Crystal, Space group, System, Method, Remark, Result
O vacancy near the interface of Hf0.5Zr0.5O2/SiO2 on Si(001), -, "1.1 Å into the amorphous Hf0.5Zr0.5O2 from interface 2, the first interface of SiO2 with Hf0.5Zr0.5O2, total charge +1, reaction: H in the O vacancy → the vacancy + H on a nearby anion", HSE06 + transition-state theory with a kT/h prefactor, one path at one site in one model; not checked against measurements, log10 of the zero-point-corrected forward rate per second (at 125 °C) -25.9; log10 of the zero-point-corrected forward rate per second (at 400 °C) -9.8; log10 of the zero-point-corrected reverse rate per second (at 125 °C) 7.7; log10 of the zero-point-corrected reverse rate per second (at 400 °C) 10.0
the reaction AlCl3F* → AlCl3* + F* on Al-terminated RuAl(100), -, -, RPBE//rev-vdW-DF2, this method puts whole depositions too far uphill, reaction energy (each species adsorbed separately) 0.16 eV
an extra Ga atom in amorphous Si4O5N2, -, Fermi level at mid-gap, HSE06 on r²SCAN geometries, "not checked against measurements; a learned potential made the glass; the cell was lower at charge 0, which isn't counted", most stable charge state 1 e
2-atom Mo cluster on CH3-covered Si(111) with full coverage of one CH3 on each top-layer Si atom, -, "most stable configuration found, no reaction with the surface", rev-vdW-DF2, the same calculation in r2SCAN+rVV10 missed its lab check; an atom lies within the surface; includes the cost of raising sunken adatoms to the surface; rests on an intact structure that is metastable against reacting with the surface, binding energy per atom against isolated adatoms (positive if bound) -0.13 eV; energy to detach one atom as an isolated adatom -0.26 eV
an O vacancy near the interface of nitrided SiO2 on the polar faces of 4H-SiC, -, "4.3 Å into the amorphous SiO2 from interface 2, the C face, (000-1), of 4H-SiC against nitrided SiO2, at a site bonded to 2 Si, Fermi level at the VBM of 4H-SiC, against O2 molecules", HISS, one site in one model; not checked against measurements, formation energy (charge +1) 6.48 eV; formation energy (charge 0) 6.16 eV
Cu(111) (clean surface), -, "bis(ethylcyclopentadienyl)ruthenium adsorbed on a full inhibitor layer of methanethiol (bound by MeSH → CH3S* + ½ H2; 6.1 per nm²), 1.48 nm² supercell", r²SCAN+rVV10, -, shortest distance from the molecule's H to an inhibitor's S 2.83 Å; height of the precursor's Ru above the undisturbed layer's top heavy atom 3.3 Å; net Bader charge of the adsorbed molecule 0.01 e
K single atom + V_Se(top) in free-standing GaSe monolayer, -, -, r²SCAN+rVV10, this method missed its lab check, "binding energy (at its deepest site, against the free atom, positive if bound) 2.30 eV; energy relative to bulk K (at its deepest site) -1.38 eV; energy relative to an adatom on the pristine sheet (at its deepest site) -1.19 eV"
"La substituting for Hf in a stack of amorphous HfO2 sandwiched between W(110) electrodes, with 6.2 nm⁻² of excess O", -, "site in the amorphous HfO2 film with 7 O bonds, 9.1 Å from the electrode's outermost plane at interface 2, 8.8×10¹³ cm⁻²", LAK, one site in one model, charge state at the electrode's Fermi level -1 e; number of Bader electrons that the electrode gains from the defect -0.41; Bader charge of the La atom 2.17 e
carbon (C), Fd-3m, "F substitutional, charge -2, spin 1/2, about Cs symmetry, nucleus: C with 3 C at 1.45 to 1.46 Å, 2.95 Å from the atom with the most spin, mean of 2 alike", hybrid DFT (HSE06), -, principal ¹³C hyperfine value (smallest in size) 14.6 MHz; principal ¹³C hyperfine value (middle in size) 14.9 MHz; principal ¹³C hyperfine value (largest in size) 47.2 MHz; core-polarization part of the isotropic ¹³C hyperfine coupling -12.2 MHz
CH3CH(O)CHN(CH2)CH2(a) → CH3CHCHN(CH2)CH2(a) + O(a) on the Si-terminated (111) face of NiSi2, -, -, optB88-vdW//rev-vdW-DF2, not checked against measurements, reaction energy (each species adsorbed separately) 0.09 eV
HCO* dissociation to CH* + O* at the (110) surface of molybdenum, -, -, rev-vdW-DF2, this method missed its lab check, activation barrier from the adsorbed reactant 0.30 eV
"NF3 on the bare Y2O3(111) surface, bixbyite structure", -, "molecular adsorption, coverage 0.52 nm⁻²", r²SCAN+rVV10, "at best metastable, as a reacted form is lower in r2SCAN+rVV10", shortest bond from adsorbate F to surface Y 2.82 Å; shortest bond from adsorbate N to surface Y 2.83 Å; largest change in F-N bond length on adsorption -0.041 Å